First-principles data

formula  case  functional  remark  forward-switching intrinsic E_c, from the steepest gradient of the energy–polarization path [MV/cm]  backward-switching intrinsic E_c, from the steepest gradient of the energy–polarization path [MV/cm]
wurtzite GaN with Ca on 16.7% of the cation sites and Hf on 16.7% of the cation sites  (0001) film at 0% biaxial strain, one quasi-random Ga32Ca8Hf8N48 cell, uniform polarization reversal through the layered hexagonal structure  r2SCAN+rVV10  this method missed its lab check; real films switch at far lower fields  27.1  28.0